amorphous Ga-Zn oxide (Ga:Zn = 2:1), O atom (neighbours Ga at 1.81 Å (which has 4 O), Ga at 1.90 Å (3 O), Zn at 1.90 Å (4 O); 2.82 Å from the defect) at an O vacancy holding one H (charge -1; as H on metal; the missing O was bonded to 2 Ga and 1 Zn; nearest metals Ga at 1.6 Å, Zn at 1.8 Å, Ga at 3.1 Å, Zn at 3.4 Å and Ga at 3.5 Å) / r2SCAN (remark: such values missed their lab check; a learned potential made the glass; metals trap two of the electrons) / ¹⁷O QCC (C_Q): 5.40 MHz / electric field gradient asymmetry parameter: 0.09
the reaction Ru(acac)3* → Ru(acac)2* + acac* on Al-terminated RuAl(100) precovered with 22.3 Ru per nm², 1.61 nm² cell, acac: acetylacetonate / r2SCAN+rVV10//rev-vdW-DF2 (remark: the same calculation in rev-vdW-DF2 missed its lab check on clean surfaces' barriers; the barrier may be too high, as the path starts above the reactants' lowest state; may include the slab's own magnetism; the search may have missed a lower arrangement of the layer; only an estimate, as no saddle converged) / energy barrier for the surface reaction from the adsorbed initial state: 0.59 eV / transition-state energy referenced to the vapor-phase reactant: -6.99 eV
amorphous InGaZnO4 of low density (5.53 g/cm³), O atom (neighbours Ga at 1.81 Å (which has 4 O), Zn at 2.11 Å (4 O), In at 2.24 Å (4 O), In at 2.49 Å (5 O); 2.14 Å from the defect) at an O vacancy (charge +2; the missing O was bonded to 2 In and 1 Ga; nearest metals In at 2.2 Å, Ga at 2.3 Å, In at 2.4 Å, In at 3.3 Å and Ga at 3.6 Å), 1 eV broadening, energy scale calibrated to ZnO's measured peak / r2SCAN with a full core hole (remark: such values missed their lab check; a learned potential made the glass) / O K-edge XANES peak energy (peak 5 of 5): 546.7 eV
SrZrO3 (perovskite, 8 f.u.) with Al-for-Zr substitution (×1) and interstitial H (×1), most favorable arrangement found, cell and ions relaxed, space group P1, referred to pseudo-cubic axes a ≤ b ≤ c / PBEsol on r2SCAN+rVV10 geometries (remark: not checked against measurements) / a-axis Born effective charge averaged over the H atoms: 1.24 e / mean Born effective charge Z*bb of H: 0.32 e / ⟨Z*cc⟩ of H: 0.29 e
free-standing 2H-MoS2 monolayer with an adsorbed Ga atom / rev-vdW-DF2 (remark: depends on the cell's size; a carrier spreads over the cell; not checked against measurements) / binding energy of the free neutral atom to the sheet (positive if bound): 1.42 eV
Mo3Si (space group Pm-3n, cubic), free-standing (111) slab, 0.74 nm thick,, 11-atomic-layer slab, Si termination on both surfaces, 300 K, current ∥ [1-21] / PBEsol + non-self-consistent spin-orbit coupling on rescaled r2SCAN geometries (remark: not checked against measurements) / width-normalised Sharvin conductance GSh/W: 3.06 G₀/nm / area-normalized ballistic conductance: 0.322 ×10¹⁵ S/m² / ballistic conductance per area normalized to the bulk value: 0.416 / relative conductivity σ/σ_bulk (constant-τ approximation, same τ for both): 0.104
HfZrO4 (space group Pc, monoclinic), silicon atom occupying a hafnium lattice site paired with a lanthanum atom occupying a zirconium lattice site, polar orthorhombic phase, Hf and Zr in alternate (001) planes, charge 0, spin 1/2, about C1 symmetry, nucleus: Zr with 7 O at 2.03 to 2.41 Å, 2.05 Å from the atom with the most spin / r2SCAN on HSE06 geometries (remark: a lower, rearranged state exists; the sign means little, as η is near 1) / ⁹¹Zr nuclear quadrupole coupling constant (NQCC): -29.8 MHz
initial intermediate of acidic (H3O⁺) hydrolysis of the Si-N bond in the silicon nitride cluster Si(NH2)2(OH)-NHSiH3 in water, 2 further explicit waters, etchant at 1 mol/L, associative path; at this point: adduct / ωB97M-V/SMD//B3LYP-D4 / Wiberg index of the scissile Si–N bond to the leaving group: 0.77 / IAO charge on the central Si atom: 1.78 e / IAO partial charge of the leaving nitrogen atom: -1.19 e
bare amorphous Al2O3, ligand transfer O* + Hacnac → O-H* + acnac* (acnac = 4-iminopent-2-en-2-olate), which hands acnac to a top Al atom (originally bonded to 3 O), 1.11 nm² cell / r2SCAN+rVV10 (remark: not checked against measurements; one patch of a glass that a learned potential made) / reactant adsorption energy before reaction (negative means binding): -2.16 eV / reaction energy relative to the separated reactants: -2.48 eV / reaction energy from the separated reactants to the product, in the surface's lowest form found: -2.80 eV
clean m-HfO2(001), surface O atom (bonded to 2 Hf, and to O of the adsorbate; 0.3 Å below the adsorbate-free surface's top heavy atom) beside adsorbed atomic O, coverage = 0.95/nm2 / r2SCAN ΔSCF on r2SCAN+rVV10 geometries (remark: its lab check passed, but had no case like this; the surface is metastable, as it has a lower form) / initial-state contribution to the O 1s core-level shift relative to the substrate peak: 1.53 eV
vacant O site with NH introduced, near the interface of amorphous La2O3 on amorphous SiO2, within non-crystalline La2O3, 0.5 Å from interface no. 1 / HISS (remark: one site in one model; the glass itself may hold the carrier; the passivant doesn't stay bonded at the defect; includes a wider rearrangement of the stack; involves a charge at which the stack's own anions bond to each other; an unsure charge correction; its depth differs with its charge; the same calculation in HSE06 missed its lab check) / (+6/+5) charge transition level above the a-La2O3 VBM: 0.88 eV
bare CoSi2(111), ending in a Si-Co-Si trilayer, Cl atom (bonded to W, and to Co and Si of the surface) of intact adsorbed WOCl4, coverage 0.91 per nm² / r2SCAN on r2SCAN+rVV10 geometries (remark: partly dissociated, with a bond stretched by over 18%; at best metastable, as a reacted form is lower) / Bader atomic charge q(Cl) in the electronic ground state: -0.58 e / Bader charge on Cl in the core-hole state, including the charge of the hole: -0.05 e / increase in the adsorbate's Bader electron population with the core hole (an overestimate of the charge transfer): 0.59